First-principles data

crystal	symmetry	method	mean distance between the aluminum site and the 10 closest atoms [Å]
TaAlAs	C2	GGA-PBEsol	2.778